Simulation summary

With hybrid DFT (HSE06), we obtain for orthorhombic Ga$_6$Cu$_2$YLa [Amm2] a computed E$_g$ of 0.00 eV.
With HSEsol, we obtain for Ti4ZnAlN2 [P-6m2] a computed E$_g$ of 0.00 eV.